DFT results

Task: estimate the PET-OMAD-S (machine-learned potential) result for ZrNiSi$_4$ (space group No. 166).
Answer: shear modulus (Hill average) 69.33 GPa, Young's modulus (Hill average) 177.0 GPa, elastic constant C11 202.9 GPa, elastic constant C12 97.19 GPa, elastic constant C13 79.82 GPa and elastic constant C33 275.9 GPa

Task: estimate the r2SCAN+D3(BJ) result for TaPt$_2$SSe$_5$ (space group No. 156) (P = 3 GPa).
Answer: lattice constant a 3.597 Å, lattice constant c 16.02 Å, density 9.232 g/cm³, mean distance to the nearest neighbour 2.501 Å, shortest distance from S to its first shell of neighbours 2.399 Å and longest distance from S to its first shell of neighbours 2.399 Å